DFT results

DFT-r2SCAN predicts that the (10-11) Zr5Al4 surface (P6_3/mcm) (terminated by a half layer of ZrAl over Zr) has a change in distance of the outermost Al atoms from the slab midplane on relaxation of -0.20 Å and a change in distance of the outermost Zr atoms from the slab midplane on relaxation of -0.36 Å.

DFT-r2SCAN gives the (100) YScIr2 surface (P4/mmm) (terminated by a half layer of YSc over 2 Ir) a change in distance of the outermost Y atoms from the slab midplane on relaxation of -0.12 Å and a change in distance of the outermost Sc atoms from the slab midplane on relaxation of -0.21 Å.

r2SCAN+rVV10 gives the (001) CsAlCl4 surface (Pnma) (terminated by Cl over Cl and CsCl2) a change in distance of the outermost Cl atoms from the slab midplane on relaxation of 0.08 Å.

DFT-r2SCAN predicts that the (011) YCu2 surface (Imma) (terminated by YCu over Cu) has a change in distance of the outermost Cu atoms from the slab midplane on relaxation of -0.28 Å and a change in distance of the outermost Y atoms from the slab midplane on relaxation of -0.06 Å.

DFT-r2SCAN predicts that the (100) La2Ni2In surface (Pbam) (terminated by La over Ni) has a change in distance of the outermost La atoms from the slab midplane on relaxation of -0.16 Å.

DFT-r2SCAN predicts that the (11-1) ZrTaO4 surface (P2_1/c) (terminated by O over ZrTaO2) has a change in distance of the outermost O atoms from the slab midplane on relaxation of -0.09 Å.

DFT-r2SCAN gives the (10-11) CaCu5-type LaNi5 surface (P6/mmm) (terminated by a half layer of Ni over Ni and LaNi2) a change in distance of the outermost Ni atoms from the slab midplane on relaxation of -0.15 Å.

DFT-r2SCAN gives the (110) surface of Cr4GeS8 (F-43m) (ending in S (out of CrS2) over CrS (out of CrS2) and Cr2GeS4) a change in distance of the outermost S atoms from the slab midplane on relaxation of -0.10 Å.

DFT-r2SCAN gives the (111) surface of CuNbF6 (Fm-3m) (ending in half a plane of Cu over 3 F) a change in distance of the outermost Cu atoms from the slab midplane on relaxation of -1.30 Å.

r2SCAN+rVV10 predicts that the (001) Na2Ir(OH)6 surface (P-1) (terminated by OH over Na) has a change in distance of the outermost O atoms from the slab midplane on relaxation of -0.07 Å and a change in distance of the outermost H atoms from the slab midplane on relaxation of 0.40 Å.

DFT-r2SCAN gives the (111) surface of A15 V3Ga (Pm-3n) (ending in half a plane of V over Ga) a change in distance of the outermost V atoms from the slab midplane on relaxation of -0.20 Å.

DFT-r2SCAN predicts that the (10-10) surface of Ti4Al2CN (P-3m1) (ending in Al (out of Ti2Al) over 2 Ti (out of Ti2Al) and CN) has a change in distance of the outermost Al atoms from the slab midplane on relaxation of -0.31 Å.